tetragonal AgFeH6K2 (P4/mmm, tetragonal) was studied in PBE, where its average volume per atom equals 12 Å3/atom.

hexagonal CuPSr (P6_3/mmc, hexagonal) was studied in PBEsol (remark: doubtful), where its average DOS within approximately ±0.2 eV of the Fermi level equals 0.123 states/eV per atom.

trigonal LaO6Sc2Y (P-3m1, trigonal) was studied in MACE-MPA-0 (machine-learned potential), where its incompressibility equals 142 GPa.

Within revPBE, Cd2Zn3Se4Te (Imm2) (+3% biaxial strain in the (001) plane, other dimensions held) is found to have a ΔE vs. the undeformed cell of 14.14 meV atom⁻¹ and a mean in-plane stress (negative in compression) of 2.406 GPa.

Within mBJ, tetragonal Hf2O6SnSr (P4/mmm, tetragonal) (at 12 gigapascals) is found to have a calculated VBM–CBM gap of 3.8 eV.

Within PBEsol, orthorhombic AuPd2 (Cmcm, orthorhombic) (at 2 gigapascals) is found to have an average volume per atom of 15 Å3/atom.

Within PBEsol, tetragonal GeSb2Se4 (I-4m2, tetragonal) (at 2 gigapascals) is found to have a calculated VBM–CBM gap of 0.0 eV.

zinc-blende SiSn was studied in PBEsol, where its average volume per atom equals 27 Å3/atom.